CCSD(T)//ωB97X-D3(BJ) run on gas-phase ion-pair formation e⁻ + GeH2(thf) → GeH2⁻ + THF⁺ + e⁻, thf: tetrahydrofuran (remark: not checked against measurements) finished: thermodynamic threshold (T = 0 K) = 9.12 eV